Computed values

HfRhNiSn (F-43m)
functional: r2SCAN+rVV10
DOS near EF (about ±0.2 eV): 0.625 states/eV per atom
average Fermi velocity: 3.558 10⁵ m/s

LaF2I (R-3m), neutral vacant La site (Vac_La), supercell of 32 atoms
functional: r2SCAN meta-GGA
net spin magnetic moment per cell: 1 μB
maximum local spin moment: 0.220 μB

Rh3Cu (C2/m), neutral O interstitial, 32-atom cell
functional: optPBE-vdW
DOS near EF (about ±0.4 eV): 1.315 states/eV per atom

BaAu (100) (Pnma), film thickness 4.1 Å
functional: GGA-PBEsol
electron work function: 2.04 eV

ScPtNiGa (P-6m2)
functional: r2SCAN meta-GGA
length of lattice vector a: 4.163 Å
lattice parameter c: 8.385 Å
density: 9.721 g/cm³
average distance from each atom to its closest neighbor: 2.568 Å
smallest interatomic separation: 2.480 Å

Ir2Co3 (I4/mmm)
functional: GGA-PBEsol
elastic stiffness coefficient c13: 211.2 GPa
elastic stiffness coefficient c33: 362.9 GPa
elastic stiffness coefficient c44: 206.2 GPa
maximum local spin moment: 1.738 μB
ν (Hill average): 0.257
longitudinal wave velocity of the polycrystalline aggregate: 5.643 km/s

Y2ScGaN (P4/mmm), neutral vacant Ga site (Vac_Ga), 30-site supercell, all Δμ = 0 relative to the elemental phases
functional: r2SCAN meta-GGA
defect formation energy: 3.57 eV

Li2MoOF5 (Cm), neutral Mo-on-Li antisite defect (Mo_Li), supercell of 27 atoms
functional: CAM-B3LYP
remark: doubtful
computed largest energy gap near the Fermi level: 3.549 eV

IrRh3 (110) (Pmmm), film thickness 6.6 Å
functional: DFT-LDA
electron work function: 5.42 eV

Ge2SnF8, isolated sheet
functional: DFT-LDA
electron affinity χ: 3.97 eV

SrMgNiGa (11-20) (R3m), film thickness 4.2 Å
functional: MS-PBEl
remark: doubtful
DOS near EF (about ±0.2 eV): 0.853 states/eV per atom

NaCl-type gallium monotelluride, Au replacing Ga (Au_Ga), 1 out of 16
functional: GGA-PBEsol
remark: doubtful
ΔE_sub: 0.17 eV